Simulation summary

1. a-InGaZnO4 (low density, 5.24 g/cc), O atom (bonded to 1 In and 2 Zn; to 2 In and 2 Zn without the defect; 1.74 Å from the defect) at an O vacancy holding two H (charge +2; as one H on metal and a hydroxyl; the missing O was bonded to 2 In and 2 Zn; nearest metals Zn at 1.9 Å, Zn at 2.0 Å, In at 2.3 Å, In at 2.7 Å and Ga at 3.5 Å): LAK on r2SCAN geometries (remark: such values missed their lab check; a learned potential made the glass; the sign means little, as η is near 1) quadrupole coupling C_Q of ¹⁷O 3.74 MHz